Calculated properties

- TiPtAl in P6₃/mmc, no. 194, +2.4% uniaxial strain parallel to [11-20]: rev-vdW-DF2 electronic density of states near the Fermi level (within about 0.2 eV) 0.694 states/eV per atom
- ScGaAu₂O₆ in P2/m, no. 10: SCAN+rVV10 formation energy from the elements -1.64 eV/atom
- NaAlVO4 in I-4: OFR2 (remark: doubtful: it includes the strain energy of another functional's geometry) formation energy from the elements -2.47 eV/atom
- Cu₂HgSnS₂Se₂ in Fmm2, no. 42: HSE06 cell volume per atom 23.2 Å^3/atom
- InGa₃Te₂Se₂ in R3m, no. 160, biaxially strained by +1% in the (0001) plane, cell otherwise fixed: PET-OMat-S+D3(BJ) (machine-learned potential) lowest zone-centre optic mode frequency (negative when imaginary) 18.79 cm⁻¹
- CsTlCuAgBr₃Cl in P1, no. 1: PBEsol K0 9 GPa
- AlBN₂ in Pmc2₁, no. 26, -0.5% equibiaxial strain in (001): r2SCANh theoretical E_gap 5.56 eV
- TaV in Pm-3m, no. 221, m/n superlattice, m = 1, n = 1: PBEsol+DMFT largest long-lived d-shell local moment in the paramagnetic state 0.507 μB, maximum short-time (τ = 0) d-shell moment 1.917 μB, quasiparticle mass renormalisation 1.322
- TaSi₂C₃ in Imm2, no. 44: HSE06 theoretical E_gap 0.00 eV
- AgMg2InO4 in I-42m: r2SCAN theoretical E_gap 0.91 eV
- Ba₃RhO₆ in C2/m, no. 12: PBEsol (remark: not the ground state) cell volume per atom 16.2 Å^3/atom
- cobalt monoboride (CoB) in Cmcm, no. 63, +2.25% shear deformation between [010] and [100]: SCAN+rVV10 electronic density of states near the Fermi level (within about 0.2 eV) 0.312 states/eV per atom, Fermi velocity averaged over the Fermi surface 3.353 10⁵ m/s, E(ε) − E(0) 1.830 meV/atom, shearing stress 3.762 GPa
- Li2HgCl3I in P1: LDA cell volume per atom 25.3 Å^3/atom
- YGe₂ in P2₁/m, no. 11: rev-vdW-DF2 cell volume per atom 21.7 Å^3/atom
- PtPdSe₄ in C2/m, no. 12: HISS electronic density of states near the Fermi level (within about 0.2 eV) 0.189 states/eV per atom
- TaNb2Cr2Mo in Cmmm: AM05 electronic density of states near the Fermi level (within about 0.2 eV) 0.799 states/eV per atom